BEEF-vdW on rev-vdW-DF2 geometries gives an ordered monolayer of the thiol C11H24OS (R-SH → RS* + ½ H2, R = 11-hydroxyundecyl) on clean copper (100) surface (grafting density 4.51 molecules/nm², 2 per simulation cell) (remark: not checked against measurements) a work function of the uncoated surface of 4.73 eV.